DFT results

1. TiMoP (Pmn2_1, #31), biaxially strained by -1.2% in the (001) plane: PET-MAD-S 1.6 (machine-learned potential) energy relative to the unstrained cell 4.671 meV/atom, mean in-plane stress, positive in tension -4.433 GPa
2. In3Ga5Sb8 (Pm, #6), -0.5% [001] uniaxial strain: PBE energy relative to the unstrained cell 0.186 meV/atom, uniaxial stress, positive in tension -0.348 GPa
3. Rb2NaBiCl6 (P4/mmm, #123), biaxially strained by +1% in the (001) plane: PET-OMAD-S+D3(BJ) (machine-learned potential) energy relative to the unstrained cell 1.385 meV/atom, mean in-plane stress, positive in tension 0.694 GPa
4. SrSnO3 (Imma, #74), +1.6% [100] uniaxial strain: PET-OMat-S (machine-learned potential) energy relative to the unstrained cell 2.227 meV/atom, uniaxial stress, positive in tension 3.217 GPa
5. KCr3O8 (C2/m), +2% uniaxial strain along [001]: CHGNet 0.3.0 (machine-learned potential) energy relative to the unstrained cell 0.502 meV/atom, uniaxial stress, positive in tension 0.520 GPa
6. YLuO3 (R3c), +1.5% uniaxial strain along [11-20]: PBE (remark: doubtful: it includes the strain energy of another functional's geometry) energy relative to the unstrained cell 0.324 meV/atom
7. WO3 (P-42_1m, #113), +1% [110] uniaxial strain: MACE-MPA-0 (machine-learned potential) energy relative to the unstrained cell 0.658 meV/atom, uniaxial stress, positive in tension 1.508 GPa
8. Bi4O4TeSe (Cmmm, #65), +2% [010] uniaxial strain: PBEsol energy relative to the unstrained cell 1.974 meV/atom, uniaxial stress, positive in tension 1.800 GPa
9. MgZnCl4 (P-4m2, #115), -2% [110] uniaxial strain: rev-vdW-DF2 energy relative to the unstrained cell 0.370 meV/atom, uniaxial stress, positive in tension -0.215 GPa
10. Sb2STe2, nanosheet, -2.4% in-plane biaxial strain: PET-OMAD-S (machine-learned potential) energy relative to the unstrained cell 5.466 meV/atom, mean in-plane stress, positive in tension -1.324 N/m
11. BaSrTi2O6 (Cm, #8), -1.5% [010] uniaxial strain: SevenNet-0+D3(BJ) (machine-learned potential) energy relative to the unstrained cell 1.843 meV/atom, uniaxial stress, positive in tension -3.094 GPa
12. CoPt2Ni (Cmmm, #65), +2% biaxial (010) strain at constant perpendicular cell length: EAM (force field) energy relative to the unstrained cell 14.88 meV/atom, mean in-plane stress, positive in tension 9.040 GPa
13. LaSi2NbO8 (I-4m2, #119), biaxially strained by +1.6% in the (100) plane: PBEsol energy relative to the unstrained cell 7.844 meV/atom, mean in-plane stress, positive in tension 6.777 GPa
14. MgPb (P4/mmm, #123), +3.6% biaxial (001) strain at constant perpendicular cell length: PBE+D3(BJ) (remark: doubtful) energy relative to the unstrained cell 17.76 meV/atom
15. MoSTe, nanosheet, -1.5% in-plane biaxial strain: PBEsol energy relative to the unstrained cell 6.885 meV/atom, mean in-plane stress, positive in tension -2.236 N/m
16. WSeTe (P6_3mc, #186), +1.5% biaxial (0001) strain at constant perpendicular cell length: PET-OMat-S+D3(BJ) (machine-learned potential) energy relative to the unstrained cell 5.978 meV/atom, mean in-plane stress, positive in tension 2.792 GPa